First-principles data

[CCSD(T) with measured sublimation enthalpies] tungsten film growth reaction W(CO)6(g) + 6 NH3(g) → W(s) + 6 HCN(g) + 6 H2O(g): ΔH_298K for the reaction = 5.63 eV
[HSE06 hybrid DFT] MgO (Fm-3m), Nb on Mg's site, net spin 1 μB at charge +2 and 2 μB at charge +1: offset ΔQ of the potential energy curve minima for charge states +2 and +1 = 1.08 amu^½ Å, maximum atomic displacement between charge states +2 and +1 = 0.11 Å
[HISS] vacant oxygen site near the boundary between amorphous Al2O3 and the (-201) face of β-phase Ga2O3, interface 1, depth 1.1 Å into a-Al2O3, 3 aluminum neighbors (remark: one site in one model; a metastable level in HSE06; not converged with the cell's size; a lower structure may be missing; the same calculation in HSE06 missed its lab check): (+2/+1) charge transition level above the VBM of β-Ga2O3 = 4.53 eV
[r2SCAN meta-GGA] monolayer MoS2 with O substituting for S at 8.6 per nm², recoil ejection of MoO from the surface, collective outward-normal kick to MoO including bridging ligands, 3 Mo-S, 2 Mo-O and 2 O-Mo surface bonds, Mo 1.63 Å below the highest atom, 1.40 nm² cell, 0 K: pre-kick mean Mo-S bond length to the surface = 2.41 Å, pre-kick mean Mo-O bond length to the surface = 2.15 Å, pre-kick mean O-Mo bond length to the surface = 2.14 Å, Mo-O interatomic distance within the group, before the kick = 2.07 Å, total QTAIM charge of the group prior to recoil = 0.54 e, q_Bader of the kicked Mo (before the kick) = 1.48 e
[ωB97X-D3(BJ)] the gas-phase protolysis Sb(N(CH3)2)3 + HI → Sb(N(CH3)2)2I + HN(CH3)2: bond length r(Sb–N) (reactant 1, reacting bond) = 2.01 Å, Mayer bond order of the reacting Sb-N bond in the first reactant = 0.89, Hirshfeld charge of Sb in the first reactant = 0.45 e, length of the reacting H–I bond in the second reactant = 1.61 Å, H–I Mayer bond order in the second reactant (reacting bond) = 0.99
[HSE06 on r2SCAN geometries] amorphous mixed oxide of indium, gallium and zinc in the atomic proportions 1:4:1, Ga atom (bonded to 6 O; 3.63 Å from the defect) at interstitial H (charge +1; as a hydroxyl; nearest metals Ga at 2.3 Å, Zn at 2.4 Å, Zn at 2.4 Å, Ga at 2.7 Å and Ga at 3.0 Å) (remark: such values missed their lab check; a learned potential made the glass): C_Q (e²qQ/h) of ⁷¹Ga = 8.6 MHz
[binary-encounter-Bethe (BEB) theory on G0W0 levels//ωB97X-D3(BJ)] gaseous AlCl2, name: aluminium dichloride (remark: not checked against measurements): electron-impact TICS at 70 eV = 9.89 Å², electron-impact TICS at 100 eV = 9.26 Å², electron-impact TICS at 200 eV = 6.94 Å², electron-impact TICS at 500 eV = 3.89 Å², electron-impact TICS at 1000 eV = 2.31 Å²
[harmonic transition-state theory on r2SCAN+rVV10//rev-vdW-DF2] the reaction HCHO* → CH2* + O* on Ir(111) precovered with 1.9 (Cp) per nm², 1.61 nm² cell (remark: the same calculation in rev-vdW-DF2 missed its lab check on clean surfaces' barriers; an adsorbed state may be short-lived; the layer has a lower arrangement that the search missed): log10 k_b (s⁻¹ per site, unit coverages) at 300 °C = 1.9
[r2SCAN meta-GGA] amorphous mixed oxide of indium, gallium and zinc in the atomic proportions 1:3:2, O atom (bonded to 2 Ga and 2 Zn; to 2 Ga and 1 Zn without the defect; 3.77 Å from the defect) at interstitial H (charge -1; as a hydroxyl; nearest metals Zn at 2.3 Å, Zn at 2.4 Å, Ga at 2.6 Å, In at 2.6 Å and In at 3.0 Å) (remark: such values missed their lab check; a learned potential made the glass; metals trap two of the electrons, and in HSE06 such forms are almost never as stable as charge +1): ¹⁷O quadrupole coupling C_Q (eQV_zz/h) = -3.33 MHz, EFG tensor asymmetry = 0.38
[B3LYP-D4/C-PCM] first transition state in the aqueous cleavage of the Si-O bond of Si(OSiH3)(OH)F-OSiH3 (a cluster model of SiO2) by HF with HCl, 3 further explicit waters, etchant at 1 mol/L, its parts already together, associative path; at this point: Si-F forms and H transfer: length of the Si–O bond to the leaving group = 1.617 Å, imag. freq. (abs. value) = 198 1/cm, silicon–fluorine separation along the forming bond = 2.289 Å, angle between the incoming and leaving groups at the reaction center = 80 degrees
[HSE06 hybrid DFT] wurtzite GaN (P6_3mc, hexagonal), nearest-neighbor As_N–Mn_Ga pair, q = -1, S = 5/2, approximately C_3v symmetry: summed spin population Σρ(As) = 0.05 electrons, summed spin population Σρ(Ga) = 0.15 electrons, summed spin population Σρ(Mn) = 4.47 electrons, summed spin population Σρ(N) = 0.33 electrons
[harmonic transition-state theory on RPBE//rev-vdW-DF2] reaction Ru(tmm)(CO)3* → Ru(tmm)(CO)2* + CO* on Ru(10-15) precovered with 2.4 tmm per nm², 1.69 nm² cell, tmm: trimethylenemethane (remark: a ligand is bound by another atom than usual; may be too fast, as any rise to the separated fragments isn't counted; the reactant is unbound in this method, so this means little): log10(k_f/s⁻¹) at 200 °C = 12.9, log10(k_f/s⁻¹) at 300 °C = 12.9, log10(k_f/s⁻¹) at 400 °C = 12.9
[LAK on r2SCAN geometries] SiGe (F-43m) at a substitutional Zn doping level of 7.3×10²⁰ cm⁻³ (Si-site dopant fraction x = 3.12%), neutral dopants arranged periodically in an ordered alloy, fixed undoped r2SCAN cell, without spin-orbit interaction (remark: not checked against measurements): position of the L conduction-band minimum relative to E_c before doping = 0.451 eV, L-valley energy shift with respect to the CB edge due to doping = 0.012 eV
[r2SCAN+rVV10] ClF3 adsorbed on fluorinated anatase TiO2(101), with 5.2 terminal F and 5.2 bridging F per nm², coverage 0.86 per nm², intact: slab deformation energy = 0.03 eV, ΔE_def of the adsorbate = 0.01 eV, adsorbate-surface interaction energy relative to the deformed fragments = -0.38 eV, dispersion component of the adsorption energy from the nonlocal correlation functional = -0.18 eV, ΔE_ZPE on adsorption = 0.02 eV, highest adsorbate harmonic frequency = 745 1/cm
[r2SCAN+rVV10] clean Si(100)-p(2×2) with buckled dimers, surface Si atom (bonded to H and 3 Si; 0.2 Å below the adsorbate-free surface's top heavy atom) beside reacted SiH2(NHtBu)2 (split into C8H21N2Si (on Si) and H (on Si)), surface concentration Γ = 0.42 nm⁻² (remark: other products may be lower): bonded Si–H distance = 1.50 Å, shortest Si-Si bond distance = 2.36 Å, max. Si-Si bond distance = 2.44 Å
[r2SCAN meta-GGA] monoclinic HfO2, nearest-neighbor V_Hf–Li_i pair, charge -1, atom: Hf with 6 O at 2.04 to 2.21 Å, 3.7 Å from the defect: net Bader charge on Hf in the ground state = 2.61 e, Bader charge difference Δq of Hf (defective minus pristine crystal) = -0.04 e
[r2SCAN meta-GGA] WSi2 (I4/mmm, tetragonal), beryllium diffusion by exchange with a vacancy, on the Si sublattice, in a pair with one Si vacancy (remark: not checked against measurements; activation energies built on it missed their lab check): activation energy for migration within the (001) plane = 0.68 eV, upper bound on the migration barrier for three-dimensional diffusion = 1.57 eV, energy of the highest solute–vacancy exchange transition state above the lowest-energy solute–vacancy pair = 0.68 eV
[HSE06 on r2SCAN geometries] Pt_i in a-SiCN:H ([H] = 39 at.%), -1 charge state, Fermi level at the middle of the gap, averaged over supercells using the most stable site in each (remark: not checked against measurements; the glass is a bond-switching model): solution energy relative to a free Pt atom = -3.09 eV
[r2SCAN+rVV10] oxygen vacancy near the SiO2/GaN(1-100) interface, 0.7 Å into the amorphous SiO2 from interface 1, total charge 0, reaction: the O vacancy + H2 → 2 H on its cations (remark: one path at one site in one model; an end point may not be fully relaxed; more than one step, with one saddle converged; the path dips below its end; the end differs between HSE06 and r2SCAN; not checked against measurements): back-reaction barrier, E_b,rev = 0.69 eV
[r2SCAN+rVV10] a CuInP2S6-type monolayer of CuSbP2Se6, relaxed from a polar start, dipole pointing up (remark: this method missed its lab check; another form is lower than the polar one): mobile-ion displacement above the layer middle = 1.272 Å
[HSE06 ΔSCF] all-amorphous HfO2-on-InGa3Zn2O8 stack, In atom (bonded to 6 O at 2.04 to 2.38 Å; 1.5 Å from the defect's centre; 2.3 Å into the amorphous InGa3Zn2O8 from the interface) at a Ga vacancy with added 2 H (charge +2; spin moment 1 μB; 2.3 Å into the amorphous InGa3Zn2O8 from the interface) in a stack (remark: atoms' shifts narrowly missed their lab check; one small model of the interface; the mean of any spin-split line; includes a wider rearrangement of the stack; an unsure alignment; atoms move off their sites; the passivant doesn't stay bonded at the defect): defect-induced shift in the In 3d binding energy of the same atom = 0.21 eV
[LAK on r2SCAN geometries] Ga2O3 (amorphous), O atom (bonded to 3 Ga at 1.86 to 1.93 Å), melt-quench model no. 8, without defects (remark: such values missed their lab check; a learned potential made the glass): ¹⁷O quadrupole coupling C_Q (eQV_zz/h) = 5.68 MHz
[HSE06 on r2SCAN geometries] amorphous In-Zn oxide (In:Zn = 1:2), O atom (bonded to 4 Zn; 3.57 Å from the defect) at interstitial H (charge -1; as a hydroxyl; nearest metals Zn at 2.7 Å, In at 2.7 Å, Zn at 2.8 Å, Zn at 3.1 Å and Zn at 3.1 Å) (remark: such values missed their lab check; a learned potential made the glass; it may ionize in a larger cell; metals trap two of the electrons, and in HSE06 such forms are almost never as stable as charge +1; includes a lasting rearrangement of the glass; the sign means little, as η is near 1): ¹⁷O quadrupole coupling C_Q (eQV_zz/h) = -2.70 MHz
[r2SCAN meta-GGA] volume diffusion of Li in fcc Rh (remark: this method missed its lab check): E_m of the Li–vacancy complex on Rh sites = 1.68 eV, migration barrier of the Li interstitial or interstitialcy = 1.66 eV